Computed values

| formula | symmetry | system | functional | result | measured |
|---|---|---|---|---|---|
| K-Sn-Bi compound K2SnBi | P4/mmm, no. 123 | - | r2SCAN+rVV10 | crystal density 5.22 g/cm³; formation energy ΔEcp relative to the most competing phases 187 meV per atom; cohesive energy per atom 2.24 eV/atom; total density of states (TDOS) at EF 0.47 per eV per atom | - |
| ThGeSe | Imm2, no. 44 | - | r2SCAN+rVV10 | net spin moment 0.0 Bohr magnetons per atom | - |
| CoZrCl7 | C2/m | - | r2SCAN+rVV10 | net spin moment 0.0 Bohr magnetons per atom | - |
| CuCrF6 | R-3 | - | r2SCAN+U | ΔEf -2.4 eV/atom | - |
| BiBr2Cl | C2/m | - | r2SCAN+D4 | ΔEf -0.9 eV/atom | - |
| TiTe3 (titanium telluride) | P21/m, no. 11 | - | r2SCAN+rVV10, from the optical spectrum | free-carrier plasma frequency ωp 3.62 eV | - |
| Rb3TbF6 (rubidium terbium fluoride) | R3, no. 146 | - | DFT (r2SCAN) | crystal density 4.10 g/cm³; formation energy ΔEcp relative to the most competing phases 29 meV per atom | - |
| HfZrN2I2 | Pmm2, no. 25 | temperature: 300, carriers: holes, doping: 19 | r2SCAN's bands with HSE06's correction to the gap (with spin-orbit coupling) | computed band gap with SOC 2.26 eV | - |
| MoCu2Al4 | I4/mmm | - | a learned potential, quasi-harmonic to first order, on a structure that the potential relaxed and DFT didn't | αL (directional avg., 300 K, ML potential) 10.1 ppm/K; average coefficient of linear thermal expansion between 300 and 1000 K from a machine-learned interatomic potential 10.9 ppm/K; MLIP-predicted mode-averaged Gruneisen parameter at T = 300 K 1.56; MLIP-predicted isochoric thermal pressure coefficient at 300 K 3.79 MPa/K; lattice thermal expansion coefficient (1/a)(da/dT) at 300 K with an ML potential 9.7 ppm/K; coefficient of thermal expansion in the b direction at 300 K calculated with a machine learning interatomic potential 9.7 ppm/K | - |
| CsCuIn2S4 (cesium copper indium sulfide) | P-4m2, no. 115 | - | the Wannier-Mott model (on r2SCAN's masses and permittivity) | Wannier-Mott exciton radius 19.9 Å; excitonic binding energy EB from the Mott–Wannier model 0.060 eV | - |
| InGaS2 (indium gallium sulfide) | P-1, no. 2 | - | r2SCAN+rVV10 | effective mass of electrons 0.34 m₀ | - |
| Ca4Ga2As2S3 | R-3m, no. 166 | - | DFT-PBEsol | computed band-gap energy 0.6 eV | - |
| B20 MnSi | P213, no. 198 | - | DFT (r2SCAN) | net spin moment 1.0 Bohr magnetons per atom | saturation moment per atom 0.2 μB (magnetization measurement) |
| cubic antiperovskite Ca3SnO | - | - | hybrid DFT (HSE06) | net spin moment 0.0 Bohr magnetons per atom | - |
| BiCdO2I | P21/m | - | r2SCAN+D4 | minimum optical phonon frequency at q = 0 48 cm^-1; top of the phonon spectrum at Γ with the LO–TO correction applied 538 cm^-1; minimum principal static dielectric constant εs,min 11.13 | - |
| ZrCl (zirconium chloride) | P-3m1, no. 164 | - | DFT (r2SCAN) | majority-minus-minority spin polarisation of the current 0.0 %; lowest plasma frequency ωp along any direction 0.26 eV; maximum directional plasma frequency ωp,max 2.87 eV; resistivity × mean free path (ρλ) 23.9 10⁻¹⁶ Ω m²; resistivity–mean free path product along the most favorable axis 16.0 10⁻¹⁶ Ω m²; rms electron velocity at the Fermi level 2.44 10⁵ m/s | - |
| Zr-Zn compound Zr3Zn | Pm-3m, no. 221 | - | DFT (r2SCAN) | volume per atom 20 Å³/atom | - |
| LiBF4 | P21 | - | DFT (r2SCAN) | clamped-ion dielectric permittivity ε(∞) 1.81; frequency of the lowest-lying optical mode 56 cm^-1; top of the phonon spectrum at Γ with the LO–TO correction applied 1194 cm^-1; Pekar factor 1/ε∞ − 1/ε_0 0.385 | - |
| Li2MgGe3 (lithium magnesium germanide) | I41/amd, no. 141 | - | r2SCAN, from the optical spectrum | free-carrier plasma frequency ωp 5.56 eV | - |
| Rb-Sr-Au compound RbSrAu4 | P6/mmm, no. 191 | - | DFT (r2SCAN) | volume per atom 28 Å³/atom | - |
| Bi2HgS4 (bismuth mercury sulfide) | Fd-3m, no. 227 | - | r2SCAN+D4 | ΔEf -0.3 eV/atom | - |
| CuBe2AlTe4 (copper beryllium aluminum telluride) | I-4, no. 82 | - | r2SCAN+rVV10 | crystal density 5.22 g/cm³; formation energy ΔEcp relative to the most competing phases 11 meV per atom; cohesive energy per atom 3.63 eV/atom | - |
| HfGe2 | Cmcm | - | DFT (r2SCAN) | net spin moment 0.0 Bohr magnetons per atom | - |
| K2NaBP2 | P4/mbm | - | DD-r2SCANH | minimum direct energy gap less the fundamental gap with the dielectric-dependent hybrid DD-r²SCANH 0.11 eV | - |